{"compound": "cubic BAs", "system": "P hopping between interstitial positions, path: the lowest for long-range travel, charge -1", "method": "r2SCAN", "remark": "not checked against measurements", "lowest principal value of the saddle's elastic dipole less the ground state's orientation average (positive if it expands the crystal) [eV]": -11.7, "middle principal value of the saddle's elastic dipole less the ground state's orientation average (positive if it expands the crystal) [eV]": 0.5, "highest principal value of the saddle's elastic dipole less the ground state's orientation average (positive if it expands the crystal) [eV]": 15.1}
{"compound": "3C-SiC", "space_group": "F-43m", "system": "Ca migration by the interstitial mechanism, path: the lowest for long-range travel, charge +2", "method": "PBEsol", "remark": "a rival form or path lies close; not checked against measurements", "lowest principal value of the saddle's elastic dipole less the ground state's orientation average (positive if it expands the crystal) [eV]": -10.3, "middle principal value of the saddle's elastic dipole less the ground state's orientation average (positive if it expands the crystal) [eV]": -3.7, "highest principal value of the saddle's elastic dipole less the ground state's orientation average (positive if it expands the crystal) [eV]": 17.2}
{"compound": "MgO", "space_group": "Fm-3m", "system": "In migration by the interstitial mechanism, path: the lowest for long-range travel, charge +1", "method": "HSE06", "remark": "a rival form or path lies close; not checked against measurements", "lowest principal value of the saddle's elastic dipole less the ground state's orientation average (positive if it expands the crystal) [eV]": -11.3, "middle principal value of the saddle's elastic dipole less the ground state's orientation average (positive if it expands the crystal) [eV]": 6.4, "highest principal value of the saddle's elastic dipole less the ground state's orientation average (positive if it expands the crystal) [eV]": 15.0}
{"compound": "MnP-type NiSi", "space_group": "Pnma", "system": "diffusion of Ni-site Mn via Ni vacancies, path: the lowest for long-range travel", "method": "r2SCAN", "remark": "a rival form or path lies close; not checked against measurements", "lowest principal value of the saddle's elastic dipole less the ground state's orientation average (positive if it expands the crystal) [eV]": 0.1, "middle principal value of the saddle's elastic dipole less the ground state's orientation average (positive if it expands the crystal) [eV]": 4.4, "highest principal value of the saddle's elastic dipole less the ground state's orientation average (positive if it expands the crystal) [eV]": 7.0}
{"compound": "anatase (TiO2)", "system": "Mg hopping between interstitial positions, path: the lowest for long-range travel, charge +2", "method": "r2SCAN", "remark": "not checked against measurements", "lowest principal value of the saddle's elastic dipole less the ground state's orientation average (positive if it expands the crystal) [eV]": -8.2, "middle principal value of the saddle's elastic dipole less the ground state's orientation average (positive if it expands the crystal) [eV]": 3.9, "highest principal value of the saddle's elastic dipole less the ground state's orientation average (positive if it expands the crystal) [eV]": 7.2}
{"compound": "hcp Ti", "system": "diffusion of Ti-site Zn via Ti vacancies, path: the lowest for long-range travel within one plane", "method": "r2SCAN", "remark": "a rival form or path lies close; the same calculation in PBEsol missed its lab check", "lowest principal value of the saddle's elastic dipole less the ground state's orientation average (positive if it expands the crystal) [eV]": -3.5, "middle principal value of the saddle's elastic dipole less the ground state's orientation average (positive if it expands the crystal) [eV]": -2.7, "highest principal value of the saddle's elastic dipole less the ground state's orientation average (positive if it expands the crystal) [eV]": 8.2}
{"compound": "wurtzite BeO", "space_group": "P63mc", "system": "F hopping between interstitial positions, path: the lowest for long-range travel within one plane, charge -1", "method": "PBEsol", "remark": "a rival form or path lies close; not checked against measurements", "lowest principal value of the saddle's elastic dipole less the ground state's orientation average (positive if it expands the crystal) [eV]": -3.4, "middle principal value of the saddle's elastic dipole less the ground state's orientation average (positive if it expands the crystal) [eV]": -2.0, "highest principal value of the saddle's elastic dipole less the ground state's orientation average (positive if it expands the crystal) [eV]": 12.2}
{"compound": "wurtzite GaN", "system": "B hopping between interstitial positions, path: the lowest for long-range travel within one plane, charge +1", "method": "r2SCAN", "remark": "a rival form or path lies close; not checked against measurements", "lowest principal value of the saddle's elastic dipole less the ground state's orientation average (positive if it expands the crystal) [eV]": -18.3, "middle principal value of the saddle's elastic dipole less the ground state's orientation average (positive if it expands the crystal) [eV]": -6.1, "highest principal value of the saddle's elastic dipole less the ground state's orientation average (positive if it expands the crystal) [eV]": 6.3}
{"compound": "Ge-I", "system": "Li hopping between interstitial positions, path: the lowest for long-range travel, charge +1", "method": "HSE06", "remark": "the same calculation in r2SCAN missed its lab check", "lowest principal value of the saddle's elastic dipole less the ground state's orientation average (positive if it expands the crystal) [eV]": -0.3, "middle principal value of the saddle's elastic dipole less the ground state's orientation average (positive if it expands the crystal) [eV]": 2.1, "highest principal value of the saddle's elastic dipole less the ground state's orientation average (positive if it expands the crystal) [eV]": 2.1}
{"compound": "diamond cubic Si", "space_group": "Fd-3m", "system": "Ca migration by the interstitial mechanism, path: the lowest for long-range travel, charge +2", "method": "PBEsol", "remark": "the same calculation in r2SCAN missed its lab check", "lowest principal value of the saddle's elastic dipole less the ground state's orientation average (positive if it expands the crystal) [eV]": -8.9, "middle principal value of the saddle's elastic dipole less the ground state's orientation average (positive if it expands the crystal) [eV]": 7.3, "highest principal value of the saddle's elastic dipole less the ground state's orientation average (positive if it expands the crystal) [eV]": 7.3}
{"compound": "Al", "space_group": "Fm-3m", "system": "O migration by the interstitial mechanism, path: the lowest for long-range travel", "method": "PBEsol", "remark": "this method missed its lab check", "lowest principal value of the saddle's elastic dipole less the ground state's orientation average (positive if it expands the crystal) [eV]": -1.2, "middle principal value of the saddle's elastic dipole less the ground state's orientation average (positive if it expands the crystal) [eV]": 1.7, "highest principal value of the saddle's elastic dipole less the ground state's orientation average (positive if it expands the crystal) [eV]": 2.7}
{"compound": "ordered Hf0.5Zr0.5O2", "space_group": "Pc", "system": "As hopping between interstitial positions, an ordered alloy, path: the lowest for long-range travel along one line, charge -1", "method": "r2SCAN", "remark": "a rival form or path lies close; not checked against measurements", "lowest principal value of the saddle's elastic dipole less the ground state's orientation average (positive if it expands the crystal) [eV]": -18.1, "middle principal value of the saddle's elastic dipole less the ground state's orientation average (positive if it expands the crystal) [eV]": -1.6, "highest principal value of the saddle's elastic dipole less the ground state's orientation average (positive if it expands the crystal) [eV]": 7.1}